At the r2SCAN+rVV10 level, Li3Cu3MgTe4 (R3m) shows a calculated lowest direct bandgap of 0.34 eV.

At the r2SCAN meta-GGA level, Ti9Pt7N2 (Pm-3m) (remark: the magnetic order is undecided) shows a highest magnetic moment on any atom of 0.38 μ_B, a saturation magnetization of 0.00 T, an absolute DOS spin polarization at E_F of 0.00 % and an energy by which FM order is favored over the best competing order of -1 meV per magnetic atom.